Computed values

MgZrCo2 in Fm-3m, +4.5% biaxial strain in the (110) plane | EAM (force field) | mean atomic volume: 16.8 Å³/atom